free-standing (001) slab of polar orthorhombic (Pca21) ZrO2 with 12 cation layers, polar axis: c, cell area: 27 Å², adsorbed H2O: 2 per face, H⁺ moved from positive to negative face: 1 by r²SCAN+rVV10 (remark: not checked against measurements; sensitive to the arrangement of H) -> vacuum level step across the film (positive-polarization side minus negative-polarization side) 0.91 eV
free-standing (001) slab of polar orthorhombic (Pca21) HfO2 with 6 cation layers, polar direction c, 26 Å² surface cell with 1 H⁺ attached to the negative face and 1 OH⁻ to the positive face by LDA on r²SCAN+rVV10 geometries (remark: not checked against measurements; sensitive to the arrangement of H) -> vacuum level step across the film (positive-polarization side minus negative-polarization side) 0.11 eV
free-standing (100) slab of polar orthorhombic (Pca21) Hf0.5Zr0.5O2 with 6 cation layers, polar c axis, layer-by-layer Hf/Zr ordering, 1 adsorbed NH3 per face per 26 Å² surface unit cell by LDA on r²SCAN+rVV10 geometries (remark: not checked against measurements; sensitive to the arrangement of H) -> vacuum level step across the film (positive-polarization side minus negative-polarization side) -0.20 eV